DFT results

aluminium nitride (AlN) (space group #186), Cd substituting for Al at an a-type threading edge dislocation (TED), Burgers vector 1/3⟨11-20⟩, line along [0001], glide plane (1-100), core structure: 4 ring, one defect per 10.0 Å of line
functional: dielectric-dependent r2SCAN hybrid on r2SCAN geometries
remark: the same calculation in r2SCAN missed its lab check in Si; the clean core has a lower form, which was corrected for
binding energy to the dislocation (positive if they attract, charge -1): 2.45 eV